r²SCAN-D4/SMD//B3LYP-D4 with no outer waters run on aqueous conversion of [Zr(C6H12NO3)(OH)(H2O)] (distorted octahedral, singlet, ligand bound by 3 alcohol O and 1 amine N) to [Zr(C6H13NO3)(OH)2] (octahedral, singlet, ligand bound by 2 alcohol O, 1 alcohol OH and 1 amine N, protonated at coordinated alcohol O), balanced by liquid water; ligand, in any protonation state: triethanolamine (remark: not checked against measurements) finished: change in standard Gibbs free energy at 25 °C = -7.1 kJ mol⁻¹
ωB97M-V/SMD//B3LYP-D4 with 12 explicit outer waters and a learned potential's vibrations run on the aqueous conversion of [Zr(C6H5O7)(OH)2(H2O)2]⁻ (capped trigonal prismatic, singlet, ligand bound by 1 alcohol O and 2 carboxyl O, protonated at carboxyl O) to [Zr(C6H5O7)(OH)2(H2O)2]⁻ (capped octahedral, singlet, ligand bound by 1 alcohol O and 2 carboxyl O, protonated at carboxyl O), ligand, in any protonation state: citrate (remark: not checked against measurements; unsure by about 10 kJ/mol) finished: change in standard Gibbs free energy at 25 °C = 9.0 kJ mol⁻¹
r²SCAN-D4/SMD//B3LYP-D4 with no outer waters run on aqueous conversion of [Mg(C2H7O7P2)(H2O)4]⁺ (octahedral, singlet, ligand bound by 2 phosphoryl O, protonated at alcohol O and phosphoryl O ×3) to [Mg(C2H7O7P2)(H2O)5]⁺ (octahedral, singlet, ligand bound by 1 phosphoryl O, protonated at alcohol O and phosphoryl O ×3), balanced by liquid water; ligand, in any protonation state: 1-hydroxyethane-1,1-diphosphonate (remark: not checked against measurements) finished: change in standard Gibbs free energy at 25 °C = 5.3 kJ mol⁻¹
LC-ωPBE-D3(BJ)/SMD//B3LYP-D4 with no outer waters run on aqueous conversion of [Sr(C3H2O4)(OH)(H2O)5]⁻ (roughly dodecahedral, singlet, ligand bound by 2 carboxyl O) to [Sr(C3H2O4)(OH)(H2O)4]⁻ (capped trigonal prismatic, singlet, ligand bound by 2 carboxyl O), balanced by liquid water; ligand, in any protonation state: malonate (remark: not checked against measurements) finished: change in standard Gibbs free energy at 25 °C = -12.8 kJ mol⁻¹
ωB97M-V/SMD//B3LYP-D4 with no outer waters run on aqueous conversion of [Sn(C3H4N2)2(H2O)3]²⁺ (roughly square pyramidal, singlet, ligand bound by 2 ring N, protonated at ring N ×2) to [Sn(C3H4N2)2(H2O)2]²⁺ (seesaw, singlet, ligand bound by 2 ring N, protonated at ring N ×2), balanced by liquid water; ligand, in any protonation state: pyrazole (remark: not checked against measurements) finished: change in standard Gibbs free energy at 25 °C = -5.9 kJ mol⁻¹
ωB97M-V/SMD//B3LYP-D4 with no outer waters run on aqueous conversion of [WO3(C2H4NO2)2]²⁻ (distorted octahedral, singlet, ligand bound by 2 amine N and 1 carboxyl O) to [WO2(C2H4NO2)2(OH)2]²⁻ (octahedral, singlet, ligand bound by 2 amine N), balanced by liquid water; ligand, in any protonation state: glycinate (remark: not checked against measurements) finished: change in standard Gibbs free energy at 25 °C = 31.9 kJ mol⁻¹
ωB97M-V/SMD//B3LYP-D4 with no outer waters run on aqueous conversion of [VF4(OH)(H2O)]⁻ (octahedral, doublet) to [VF4(OH)]⁻ (trigonal bipyramidal, doublet), mass-balanced with liquid-phase water (remark: not checked against measurements) finished: change in standard Gibbs free energy at 25 °C = 2.1 kJ mol⁻¹
r²SCAN-D4/SMD//B3LYP-D4 with no outer waters run on the aqueous conversion of [WO2(C6H5O)(OH)2]⁻ (trigonal bipyramidal, singlet, ligand bound by 1 phenolic O) to [WO2(C6H5O)(OH)2(H2O)]⁻ (octahedral, singlet, ligand bound by 1 phenolic O), balanced by liquid water; ligand, in any protonation state: phenolate (remark: not checked against measurements) finished: change in standard Gibbs free energy at 25 °C = 10.3 kJ mol⁻¹
ωB97M-V/SMD//B3LYP-D4 with no outer waters run on aqueous conversion of [Pb(C3H2O4)(OH)(H2O)2]⁻ (distorted seesaw, singlet, ligand bound by 1 carboxyl O) to [Pb(C3H2O4)(OH)]⁻ (trigonal pyramidal, singlet, ligand bound by 2 carboxyl O), balanced by liquid water; ligand, in any protonation state: malonate (remark: not checked against measurements) finished: change in standard Gibbs free energy at 25 °C = -28.9 kJ mol⁻¹
r²SCAN-D4/SMD//B3LYP-D4 with no outer waters run on the aqueous conversion of [WO(C6H6O7)(OH)(H2O)] (distorted octahedral, doublet, ligand bound by 1 alcohol OH and 2 carboxyl O, protonated at carboxyl O and coordinated alcohol O) to [WO(C6H7O7)(OH)2] (octahedral, doublet, ligand bound by 1 alcohol OH and 2 carboxyl O, protonated at carboxyl O ×2 and coordinated alcohol O), balanced by liquid water; ligand, in any protonation state: citrate (remark: not checked against measurements) finished: change in standard Gibbs free energy at 25 °C = 17.2 kJ mol⁻¹
ωB97M-V/SMD//B3LYP-D4 with no outer waters run on aqueous conversion of [Ti(C3H2O4)2(OH)(H2O)]⁻ (octahedral, singlet, ligand bound by 4 carboxyl O) to [Ti(C3H2O4)2(OH)]⁻ (square pyramidal, singlet, ligand bound by 4 carboxyl O), balanced by liquid water; ligand, in any protonation state: malonate (remark: not checked against measurements) finished: change in standard Gibbs free energy at 25 °C = 14.1 kJ mol⁻¹
ωB97M-V/SMD//B3LYP-D4 with 12 explicit outer waters and a learned potential's vibrations run on the aqueous conversion of [Sn(H3SiO4)2(H2O)2] (seesaw, singlet, ligand bound by 2 O, protonated at O ×6) to [Sn(H3SiO4)2(H2O)] (trigonal pyramidal, singlet, ligand bound by 2 O, protonated at O ×6), balanced by liquid water; ligand, in any protonation state: silicate (remark: not checked against measurements; unsure by about 10 kJ/mol) finished: change in standard Gibbs free energy at 25 °C = 21.0 kJ mol⁻¹
r²SCAN-D4/SMD//B3LYP-D4 with no outer waters run on the aqueous conversion of [Cu(C3H5O3)(H2O)2] (distorted T-shaped, singlet, ligand bound by 1 carboxyl O, protonated at alcohol O) to [Cu(C3H5O3)(H2O)] (T-shaped, singlet, ligand bound by 1 alcohol OH and 1 carboxyl O, protonated at coordinated alcohol O), balanced by liquid water; ligand, in any protonation state: L-lactate (remark: not checked against measurements) finished: change in standard Gibbs free energy at 25 °C = 2.7 kJ mol⁻¹
ωB97M-V/SMD//B3LYP-D4 with 12 explicit outer waters and a learned potential's vibrations run on aqueous conversion of [In(C5H8NO2)(H2O)4]²⁺ (octahedral, singlet, ligand bound by 1 amine N and 1 carboxyl O) to [In(C5H9NO2)(OH)(H2O)4]²⁺ (octahedral, singlet, ligand bound by 1 carboxyl O, protonated at amine N), balanced by liquid water; ligand, in any protonation state: L-prolinate (remark: not checked against measurements; unsure by about 10 kJ/mol) finished: change in standard Gibbs free energy at 25 °C = 4.0 kJ mol⁻¹
ωB97M-V/SMD//B3LYP-D4 with no outer waters run on aqueous conversion of [NiF4(H2O)2]⁻ (octahedral, doublet) to [NiF4(H2O)]⁻ (trigonal bipyramidal, quartet), mass-balanced with liquid-phase water (remark: not checked against measurements) finished: change in standard Gibbs free energy at 25 °C = 20.3 kJ mol⁻¹
r²SCAN-D4/SMD//B3LYP-D4 with no outer waters run on aqueous conversion of [Bi(C2H4NO2)2(H2O)3]⁺ (roughly pentagonal bipyramidal, singlet, ligand bound by 2 amine N and 2 carboxyl O) to [Bi(C2H4NO2)2(H2O)2]⁺ (octahedral, singlet, ligand bound by 2 amine N and 2 carboxyl O), balanced by liquid water; ligand, in any protonation state: glycinate (remark: not checked against measurements) finished: change in standard Gibbs free energy at 25 °C = -2.7 kJ mol⁻¹
ωB97M-V/SMD//B3LYP-D4 with no outer waters run on the aqueous conversion of [Ge(H2PO4)(H2O)3]⁺ (seesaw, singlet, ligand bound by 1 phosphoryl O, protonated at phosphoryl O ×2) to [Ge(H2PO4)(H2O)2]⁺ (trigonal pyramidal, singlet, ligand bound by 1 phosphoryl O, protonated at phosphoryl O ×2), balanced by liquid water; ligand, in any protonation state: phosphate (remark: not checked against measurements) finished: change in standard Gibbs free energy at 25 °C = 8.6 kJ mol⁻¹
LC-ωPBE-D3(BJ)/SMD//B3LYP-D4 with no outer waters run on aqueous conversion of [Cd(C3H2O4)(OH)(H2O)3]⁻ (distorted trigonal bipyramidal, singlet, ligand bound by 1 carboxyl O) to [Cd(C3H2O4)(OH)(H2O)2]⁻ (tetrahedral, singlet, ligand bound by 1 carboxyl O), balanced by liquid water; ligand, in any protonation state: malonate (remark: not checked against measurements) finished: change in standard Gibbs free energy at 25 °C = -6.1 kJ mol⁻¹
r²SCAN-D4/SMD//B3LYP-D4 with no outer waters run on aqueous conversion of [Ce(H2PO2)(H2O)7]²⁺ (dodecahedral, doublet, ligand bound by 1 O) to [Ce(H2PO2)(H2O)8]²⁺ (capped square antiprismatic, doublet, ligand bound by 1 O), balanced by liquid water; ligand, in any protonation state: hypophosphite (remark: not checked against measurements; Ce's f orbital was held fixed, which can move it by several kJ/mol) finished: change in standard Gibbs free energy at 25 °C = -2.9 kJ mol⁻¹
ωB97M-V/SMD//B3LYP-D4 with no outer waters run on aqueous conversion of [Co(H2PO4)3(H2O)3]⁻ (octahedral, quartet, ligand bound by 3 phosphoryl O, protonated at phosphoryl O ×6) to [Co(H2PO4)3(H2O)2]⁻ (trigonal bipyramidal, quartet, ligand bound by 3 phosphoryl O, protonated at phosphoryl O ×6), balanced by liquid water; ligand, in any protonation state: phosphate (remark: not checked against measurements) finished: change in standard Gibbs free energy at 25 °C = 17.6 kJ mol⁻¹
PBE0-D3(BJ)/SMD//B3LYP-D4 with no outer waters run on aqueous conversion of [WO2(C9H6NO)(OH)2]⁻ (distorted octahedral, singlet, ligand bound by 1 phenolic O and 1 ring N) to [WO3(C9H6NO)]⁻ (trigonal bipyramidal, singlet, ligand bound by 1 phenolic O and 1 ring N), balanced by liquid water; ligand, in any protonation state: 8-hydroxyquinolinate (remark: not checked against measurements) finished: change in standard Gibbs free energy at 25 °C = 1.7 kJ mol⁻¹
LC-ωPBE-D3(BJ)/SMD//B3LYP-D4 with no outer waters run on aqueous conversion of [Mn(C2H3O2)(OH)(H2O)4] (distorted octahedral, sextet, ligand bound by 1 carboxyl O) to [Mn(C2H3O2)(OH)(H2O)2] (trigonal bipyramidal, sextet, ligand bound by 2 carboxyl O), balanced by liquid water; ligand, in any protonation state: acetate (remark: not checked against measurements) finished: change in standard Gibbs free energy at 25 °C = -18.1 kJ mol⁻¹
ωB97M-V/SMD//B3LYP-D4 with no outer waters run on aqueous conversion of [TeO(C2H5NO2)(OH)2] (seesaw, singlet, ligand bound by 1 carboxyl O, protonated at amine N) to [Te(C2H5NO2)(OH)4] (square pyramidal, singlet, ligand bound by 1 carboxyl O, protonated at amine N), balanced by liquid water; ligand, in any protonation state: glycinate (remark: not checked against measurements) finished: change in standard Gibbs free energy at 25 °C = 27.2 kJ mol⁻¹
PBE0-D3(BJ)/SMD//B3LYP-D4 with no outer waters run on aqueous conversion of [WO2(C7H4O3)(OH)2]²⁻ (distorted octahedral, singlet, ligand bound by 1 carboxyl O and 1 phenolic O) to [WO3(C7H4O3)]²⁻ (trigonal bipyramidal, singlet, ligand bound by 1 carboxyl O and 1 phenolic O), balanced by liquid water; ligand, in any protonation state: salicylate (remark: not checked against measurements) finished: change in standard Gibbs free energy at 25 °C = -0.4 kJ mol⁻¹
ωB97M-V/SMD//B3LYP-D4 with no outer waters run on aqueous conversion of [WF(OH)3(H2O)2] (distorted octahedral, triplet) to [WOF(OH)(H2O)3] (octahedral, singlet), mass-balanced with liquid-phase water (remark: not checked against measurements) finished: change in standard Gibbs free energy at 25 °C = 38.3 kJ mol⁻¹
r²SCAN-D4/SMD//B3LYP-D4 with no outer waters run on aqueous conversion of [Ce(C5H7O2)(H2O)6]³⁺ (square antiprismatic, singlet, ligand bound by 2 carbonyl O) to [Ce(C5H7O2)(H2O)8]³⁺ (bicapped square antiprismatic, singlet, ligand bound by 2 carbonyl O), balanced by liquid water; ligand, in any protonation state: acetylacetonate (remark: not checked against measurements) finished: change in standard Gibbs free energy at 25 °C = 24.5 kJ mol⁻¹
LC-ωPBE-D3(BJ)/SMD//B3LYP-D4 with no outer waters run on the aqueous conversion of [Y(C3H2O4)2(H2O)5]⁻ (square antiprismatic, singlet, ligand bound by 3 carboxyl O) to [Y(C3H2O4)2(H2O)6]⁻ (dodecahedral, singlet, ligand bound by 2 carboxyl O), balanced by liquid water; ligand, in any protonation state: malonate (remark: not checked against measurements) finished: change in standard Gibbs free energy at 25 °C = 23.6 kJ mol⁻¹
ωB97M-V/SMD//B3LYP-D4 with no outer waters run on aqueous conversion of [Sr(NH2OH)(OH)(H2O)6]⁺ (dodecahedral, singlet, ligand bound by 1 amine N, protonated at O on N) to [Sr(NH2O)(H2O)6]⁺ (capped octahedral, singlet, ligand bound by 1 O on N), balanced by liquid water; ligand, in any protonation state: hydroxylamine (remark: not checked against measurements) finished: change in standard Gibbs free energy at 25 °C = 22.7 kJ mol⁻¹
r²SCAN-D4/SMD//B3LYP-D4 with no outer waters run on aqueous conversion of [Hf(C7H3NO4)(OH)2(H2O)2] (pentagonal bipyramidal, singlet, ligand bound by 2 carboxyl O and 1 ring N) to [Hf(C7H3NO4)(OH)2(H2O)3] (dodecahedral, singlet, ligand bound by 2 carboxyl O and 1 ring N), balanced by liquid water; ligand, in any protonation state: dipicolinate (remark: not checked against measurements) finished: change in standard Gibbs free energy at 25 °C = 19.5 kJ mol⁻¹
ωB97M-V/SMD//B3LYP-D4 with 12 explicit outer waters and a learned potential's vibrations run on aqueous conversion of [Cu(C10H8N2)(H2O)2]⁺ (tetrahedral, singlet, ligand bound by 2 ring N) to [Cu(C10H8N2)(H2O)]⁺ (T-shaped, singlet, ligand bound by 2 ring N), balanced by liquid water; ligand, in any protonation state: 2,2′-bipyridine (remark: not checked against measurements; unsure by about 10 kJ/mol) finished: change in standard Gibbs free energy at 25 °C = 24.0 kJ mol⁻¹
ωB97M-V/SMD//B3LYP-D4 with no outer waters run on aqueous conversion of [BaF(H2O)7]⁺ (distorted dodecahedral, singlet) to [BaF(H2O)6]⁺ (pentagonal bipyramidal, singlet), mass-balanced with liquid-phase water (remark: not checked against measurements) finished: change in standard Gibbs free energy at 25 °C = -6.3 kJ mol⁻¹
r²SCAN-D4/SMD//B3LYP-D4 with no outer waters run on aqueous conversion of [Hf(C6H5O)(OH)3(H2O)2] (distorted octahedral, singlet, ligand bound by 1 phenolic O) to [Hf(C6H5O)(OH)3(H2O)3] (pentagonal bipyramidal, singlet, ligand bound by 1 phenolic O), balanced by liquid water; ligand, in any protonation state: phenolate (remark: not checked against measurements) finished: change in standard Gibbs free energy at 25 °C = 22.9 kJ mol⁻¹